DFT results

Pb2SSe, sheet, +2% uniaxial strain along a shortest lattice vector by vdW-DF-cx (remark: doubtful) -> electron affinity χ 3.31 eV
ordered Ga0.5Al0.5P (space group P3m1, trigonal), -1.5% uniaxial strain parallel to [11-20] by MS2 -> volume per atom 20.5 Å³/atom
rhombohedral BiAlO3 (space group R3c, rhombohedral), -0.75% (0001) biaxial strain by PET-OMAD-S+D3(BJ) (machine-learned potential) -> volume per atom 10.6 Å³/atom
Zn6SeTe5 (space group P3m1, trigonal), -2% uniaxial strain parallel to [1-100] by PET-OMAD-S+D3(BJ) (machine-learned potential) -> volume per atom 25.9 Å³/atom
ordered Mg0.5Zn0.5Se0.25Te0.75 (space group Pm, monoclinic), +3% (001) biaxial strain by GLLB-SC -> computed direct band gap 1.386 eV
ordered Zr0.25Ti0.75O2 (space group Immm, orthorhombic), +1% (001) biaxial strain by DFT (r2SCAN) -> harmonic mean of the directional hole effective masses 2.135 mₑ, strain energy per atom 3.939 meV/atom, average in-plane stress (σxx + σyy)/2 (tensile > 0) 6.014 GPa
ordered Cd0.2Zn0.8S (space group I-4m2, tetragonal) by DFT-PBE -> harmonic mean of the directional hole effective masses 0.377 mₑ, Hill-averaged shear modulus GH 23.91 GPa, E_VRH 63.67 GPa, C11 106.0 GPa, C12 31.67 GPa
BaCaZr2O6 (space group Cmmm) by rigid-ion Morse (force field) -> energy per atom referenced to the Amm2 structure -3.94 meV/atom
TaNbMo2P4 (space group Amm2), +3% biaxial strain in the (001) plane by DFT (r2SCAN) -> volume per atom 15.7 Å³/atom
AuGaSSe (space group P-6m2, hexagonal) by PBE+D3 -> D(E) averaged from about 0.2 eV below to about 0.2 eV above EF 0.348 states/eV per atom
CdAl2SnO6 (space group P-3m1, trigonal) by MACE-MPA-0+D3(BJ) (machine-learned potential) -> incompressibility 120 GPa
HfReSe4 (space group P2/m, monoclinic), at 4 gigapascals by DFT (LDA) -> D(E) averaged from about 0.2 eV below to about 0.2 eV above EF 0.483 states/eV per atom